{"formula": "MgB2GeO6", "sg": "R-3", "xc": "r2SCAN+rVV10", "m_h* (harmonic average over directions) [mₑ]": 1.432}